Calculated properties

Crystal  Symmetry  System  Theory  Remark  Result
CoMo  P4/mmm, #123  +2% isotropic strain within the (001) plane  BEEF-vdW  without LO-TO splitting  highest phonon wavenumber at q = 0 (without LO–TO splitting) 223 cm⁻¹
V3ZrP2  I4mm, #107  -  DFT (PBEsol)  -  elastic constant C33 339.7 GPa; elastic constant C44 94.67 GPa; ν_VRH 0.346
AlTaY  P4/nmm, #129  -  HSE12s+SOC  -  average volume per atom 23 Å^3/atom
InCuNiTi  F-43m, #216  -  OFR2  -  average volume per atom 14 Å^3/atom
Ru2CuAl3  Cmmm  -  r2SCAN meta-GGA  without LO-TO splitting  highest phonon wavenumber at q = 0 (without LO–TO splitting) 393 cm⁻¹
Cs2TlInTe2  Pm  -  GW (G0W0 from r²SCAN)  -  theoretical band-gap energy 2.0 eV
In2IrLa  Cmcm, #63  -  DFT-LDA  -  theoretical band-gap energy 0.0 eV
RhNi2Zn3  P4/mmm  -  HSE06 hybrid DFT  -  average volume per atom 12 Å^3/atom
NiW2  I4/mcm, #140  -  AM05  -  electronic density of states near the Fermi level (within about 0.2 eV) 1.001 states/eV per atom
ordered Si0.5Ge0.5  P21, #4  -  DFT-LDA  -  average volume per atom 19 Å^3/atom
Sn2Al3RhY3  P-62m, #189  -  HSE06 hybrid DFT  -  bulk modulus B0 87 GPa
wurtzite-derived Mg2PN3  -  -  r²SCANh  -  theoretical smallest direct gap 5.820 eV
MgRaSbH  P3m1, #156  -  DD-r²SCANH  -  theoretical band-gap energy 2.7 eV
CaPdSi  P4/nmm  -  HSE06 hybrid DFT  -  theoretical band-gap energy 0.0 eV
Pt4Ta  I4/m, #87  -  MS0  -  electronic density of states near the Fermi level (within about 0.2 eV) 1.075 states/eV per atom
SeOF2  Pca21  -  rVV10  -  frequency of the lowest Γ-point optical mode (negative values denote imaginary frequencies) 37.03 cm⁻¹
ordered LaCuGe0.5Sn0.5  P-6m2, #187  -  r2SCAN meta-GGA  -  calculated density 6.979 g/cm^3; ⟨dNN⟩ 2.790 Å; a 4.437 Å; c lattice constant 8.322 Å; average distance from the La site to its 14 nearest neighbors 3.424 Å
ordered ZnS0.2Se0.6Te0.2  Imm2, #44  -  r2SCAN meta-GGA  -  average volume per atom 23 Å^3/atom
Cd3ZnSe4  Cm  -  MACE-MPA-0 (machine-learned potential)  -  formation energy from the elements -0.6 eV per atom
AlYLi2SeS3  Pm, #6  -  evGW0@r²SCAN  -  theoretical smallest direct gap 3.236 eV
NbHfC2  R-3m, #166  +3% isotropic strain within the (11-20) plane  LDA+SOC  doubtful: the average over energy may be far from the value at the Fermi level itself, and can even change the other way  electronic density of states near the Fermi level (within about 0.2 eV) 0.348 states/eV per atom
RbBrF2  R-3m  -  SevenNet-l3i5 (machine-learned potential)  doubtful: it relaxed to a cell whose proportions differ from the given one's by over 8%  bulk modulus B0 14 GPa
AlW8B3  P422, #89  -  HSE06 hybrid DFT  -  electronic density of states near the Fermi level (within about 0.4 eV) 0.434 states/eV per atom; isotropic shear modulus μ (Hill approximation) 154.3 GPa; polycrystalline Young's modulus (Hill) 400.1 GPa; maximum zone-centre vibrational frequency of the computational cell 592.5 cm⁻¹; ν_VRH 0.296; longitudinal sound velocity vl (polycrystalline) 5.698 km/s
ordered Ba0.25Ca0.75S  Cmmm, #65  applied [001]–[100] shear of +4.5%  r2SCAN meta-GGA  -  ΔE vs. the undeformed cell 8.052 meV atom⁻¹; shear stress component 2.246 GPa